Task: estimate the r²SCAN+rVV10 result for K2Bi8Se13 [C2/m].
Answer: electron occupation of the 3p subshell per potassium atom 6.0, potassium 3p band centre (filled states only, valence band top at zero) -13.50 eV, electron occupation of the 6s subshell per bismuth atom 2.0, bismuth 6s band centre (filled states only, valence band top at zero) -10.06 eV, electron occupation of the 6p subshell per bismuth atom 2.3 and electron occupation of the 4p subshell per selenium atom 4.6

Task: estimate the r²SCAN+rVV10 result for C8H16CuN2O5 [Pmmn].
Answer: electron occupation of the 2p subshell per nitrogen atom 3.3, nitrogen 2p band centre (filled states only, valence band top at zero) -5.33 eV, electron occupation of the 1s subshell per hydrogen atom 0.7, hydrogen 1s band centre (filled states only, valence band top at zero) -5.97 eV, electron occupation of the 3d subshell per copper atom 9.3 and copper 3d band centre (filled states only, valence band top at zero) -1.95 eV

Task: estimate the DFT-r2SCAN result for Ru2Sn3 [P-4c2].
Answer: electron occupation of the 4d subshell per ruthenium atom 7.6, Ru 4d-band center vs. EF (occupied states) -2.52 eV, electron occupation of the 5s subshell per tin atom 1.4, Sn 5s-band center vs. EF (occupied states) -7.86 eV, electron occupation of the 5p subshell per tin atom 2.4 and Sn 5p-band center vs. EF (occupied states) -3.86 eV

Task: estimate the r²SCAN+U result for Na3VSiO4(BO3) [P21/m].
Answer: electron occupation of the 2p subshell per oxygen atom 5.1 and oxygen 2p band centre (filled states only, valence band top at zero) -3.46 eV

Task: estimate the r²SCAN+rVV10 result for La5Ga4SnSb10 [P1].
Answer: electron occupation of the 4p subshell per gallium atom 1.9, electron occupation of the 5s subshell per tin atom 1.4, Sn 5s-band center vs. EF (occupied states) -7.62 eV, electron occupation of the 5p subshell per tin atom 2.4, electron occupation of the 5s subshell per antimony atom 1.6 and Sb 5s-band center vs. EF (occupied states) -9.13 eV

Q: What does r²SCAN+U give for InNpVCl6 [P-31c]?
A: The electron occupation of the 3d subshell per vanadium atom is 3.6, the vanadium 3d band centre (filled states only, valence band top at zero) is -0.81 eV, the electron occupation of the 3p subshell per chlorine atom is 5.4 and the chlorine 3p band centre (filled states only, valence band top at zero) is -3.46 eV.

Q: What does r²SCAN+rVV10 give for C34H8Cu4F20 [P-1]?
A: The electron occupation of the 3d subshell per copper atom is 9.7, the copper 3d band centre (filled states only, valence band top at zero) is -1.58 eV, the electron occupation of the 2p subshell per carbon atom is 2.5, the carbon 2p band centre (filled states only, valence band top at zero) is -5.87 eV, the electron occupation of the 1s subshell per hydrogen atom is 0.7 and the hydrogen 1s band centre (filled states only, valence band top at zero) is -6.51 eV.

Task: estimate the DFT-r2SCAN result for Pd8ZnAl2 [Immm].
Answer: electron occupation of the 4d subshell per palladium atom 9.4, Pd 4d-band center vs. EF (occupied states) -2.71 eV, electron occupation of the 3d subshell per zinc atom 10, Zn 3d-band center vs. EF (occupied states) -7.01 eV, electron occupation of the 3p subshell per aluminum atom 2.0 and Al 3p-band center vs. EF (occupied states) -3.65 eV